DFT results

Al3Nb (space group I4/mmm), 0.2 at.% excess Nb, D022 structure by r²SCAN + dilute-defect thermodynamics (remark: this method missed its lab check on diffusion in compounds; a lower path may exist) -> in-plane (⟂ c) effective diffusion activation energy at 300 °C, Nb vacancy mechanism, including formation and migration terms 7.89 eV, effective E_a of diffusion by the divacancy mechanism at 300 °C, basal plane, sum of formation and migration energies 7.30 eV